We ran r2SCAN+rVV10 on Sn-doped wurtzite Zn0.67Mg0.33O with Sn on 2.08% of cation sites and charge-compensating vacancies on 2.08% of cation sites (stress-free, one quasi-random Zn30Mg16SnO48 cell, single domain) (remark: linear only in small strains; functionals disagree widely) and found that its clamped-ion term e33^(0) is -0.41 C/m2 and its internal-strain contribution to the piezoelectric constant e33 is 2.81 C/m2.
We ran r2SCAN+rVV10 on wurtzite Al0.75Sc0.25N with Be on 6.25% of the cation sites and compensating vacancies on 2.08% of the N sites (stress-free, one quasi-random Al33Sc12Be3N47 cell, single domain) and found that its clamped-ion term e33^(0) is -0.50 C/m2, its internal-strain contribution to the piezoelectric constant e33 is 2.59 C/m2 and its elastic constant C33 without internal-strain relaxation is 383 GPa.
When polar orthorhombic (Pca21) ZrO2 with N on 3.12% of the anion sites and H on 3.12% of the anion sites (stress-free, Zr32O60N2H2 cell, single domain, axis 1 the long one and 3 along the polarization as counted from fluorite) is calculated with r2SCAN+rVV10, the clamped-ion term e33^(0) is 0.64 C/m2, the internal-strain contribution to the piezoelectric constant e33 is -1.87 C/m2 and the elastic constant C33 without internal-strain relaxation is 424 GPa.
When wurtzite AlN doped with 16.7% B on the cation sites ((0001) film at 0% biaxial strain, one quasi-random Al40B8N48 cell, single domain) is calculated with r2SCAN+rVV10, the clamped-ion term e33^(0) is -0.47 C/m2, the internal-strain contribution to the piezoelectric constant e33 is 1.66 C/m2 and the elastic constant C33 without internal-strain relaxation is 517 GPa.
When wurtzite Al0.67Sc0.33N doped with 2.08% Y on the cation sites (stress-free, one quasi-random Al31Sc16YN48 cell, single domain) is calculated with r2SCAN+rVV10, the clamped-ion term e33^(0) is -0.50 C/m2, the internal-strain contribution to the piezoelectric constant e33 is 3.06 C/m2 and the elastic constant C33 without internal-strain relaxation is 358 GPa.
We ran r2SCAN+rVV10 on wurtzite Ga0.75Sc0.25N doped with 4.17% Gd on the cation sites (stress-free, one quasi-random Ga34Sc12Gd2N48 cell, single domain) and found that its clamped-ion term e33^(0) is -0.87 C/m2, its internal-strain contribution to the piezoelectric constant e33 is 2.54 C/m2 and its elastic constant C33 without internal-strain relaxation is 367 GPa.
We ran r2SCAN+rVV10 on wurtzite GaN co-doped with Zn (4.17% of cation sites) and Si (4.17% of cation sites) (stress-free, one quasi-random Ga44Zn2Si2N48 cell, single domain) and found that its clamped-ion term e33^(0) is -0.86 C/m2, its internal-strain contribution to the piezoelectric constant e33 is 1.65 C/m2 and its elastic constant C33 without internal-strain relaxation is 471 GPa.
When wurtzite GaN with Zn on 16.7% of the cation sites and Hf on 16.7% of the cation sites ((0001) film at +2% biaxial strain, one quasi-random Ga32Zn8Hf8N48 cell, single domain) is calculated with r2SCAN+rVV10, the clamped-ion term e33^(0) is -0.80 C/m2, the internal-strain contribution to the piezoelectric constant e33 is 3.04 C/m2 and the elastic constant C33 without internal-strain relaxation is 382 GPa.
When wurtzite ZnO with Na on 4.17% of the cation sites and In on 4.17% of the cation sites (stress-free, one quasi-random Zn44Na2In2O48 cell, single domain) is calculated with r2SCAN+rVV10, the clamped-ion term e33^(0) is -0.63 C/m2, the internal-strain contribution to the piezoelectric constant e33 is 2.05 C/m2 and the elastic constant C33 without internal-strain relaxation is 299 GPa.
When wurtzite Al0.75Sc0.25N with Ga on 16.7% of the cation sites (stress-free, one quasi-random Al28Sc12Ga8N48 cell, single domain) is calculated with r2SCAN+rVV10, the clamped-ion term e33^(0) is -0.60 C/m2, the internal-strain contribution to the piezoelectric constant e33 is 2.62 C/m2 and the elastic constant C33 without internal-strain relaxation is 391 GPa.
We ran r2SCAN+rVV10 on polar orthorhombic (Pca21) ZrO2 with Ti on 6.25% of the cation sites ((111) film at -3% biaxial strain, one quasi-random Zr30Ti2O64 cell, single domain, axis 1 the long one and 3 along the polarization as counted from fluorite) and found that its clamped-ion term e33^(0) is 0.67 C/m2, its internal-strain contribution to the piezoelectric constant e33 is -3.44 C/m2 and its elastic constant C33 without internal-strain relaxation is 450 GPa.
We ran r2SCAN+rVV10 on polar orthorhombic (Pca21) HfO2 with Al on 6.25% of the cation sites and compensating vacancies on 1.56% of the O sites, with the dopants filling adjacent cation planes in turn, normal to the polar phase's b axis (stress-free, Hf30Al2O63 cell, single domain, axis 1 the long one and 3 along the polarization as counted from fluorite) and found that its clamped-ion term e33^(0) is 0.55 C/m2, its internal-strain contribution to the piezoelectric constant e33 is -2.17 C/m2 and its elastic constant C33 without internal-strain relaxation is 458 GPa.
We ran r2SCAN+rVV10 on Hf0.5Zr0.5O2:Sr (Pca2₁, 6.25% cation-site substitution, 3.12% of O sites vacant for charge balance) ((111) film at 0% biaxial strain, one quasi-random Hf15Zr15Sr2O62 cell, single domain, axis 1 the long one and 3 along the polarization as counted from fluorite) and found that its clamped-ion term e33^(0) is 0.54 C/m2, its internal-strain contribution to the piezoelectric constant e33 is -2.01 C/m2 and its elastic constant C33 without internal-strain relaxation is 413 GPa.
When wurtzite Al0.75Sc0.25N with Ca on 6.25% of the cation sites and compensating vacancies on 2.08% of the N sites (stress-free, one quasi-random Al33Sc12Ca3N47 cell, single domain) is calculated with r2SCAN+rVV10, the clamped-ion term e33^(0) is -0.37 C/m2, the internal-strain contribution to the piezoelectric constant e33 is 2.94 C/m2 and the elastic constant C33 without internal-strain relaxation is 361 GPa.
We ran r2SCAN+rVV10 on polar orthorhombic (Pca21) HfO2 with N on 3.12% of the anion sites and F on 3.12% of the anion sites (stress-free, Hf32O60N2F2 cell, single domain, axis 1 the long one and 3 along the polarization as counted from fluorite) and found that its clamped-ion term e33^(0) is 0.59 C/m2, its internal-strain contribution to the piezoelectric constant e33 is -1.71 C/m2 and its elastic constant C33 without internal-strain relaxation is 456 GPa.
We ran r2SCAN+rVV10 on Hf0.5Zr0.5O2:Yb (Pca2₁, 6.25% cation-site substitution, 1.56% of O sites vacant for charge balance) (stress-free, one quasi-random Hf15Zr15Yb2O63 cell, single domain, axis 1 the long one and 3 along the polarization as counted from fluorite) and found that its clamped-ion term e33^(0) is 0.60 C/m2, its internal-strain contribution to the piezoelectric constant e33 is -1.97 C/m2 and its elastic constant C33 without internal-strain relaxation is 431 GPa.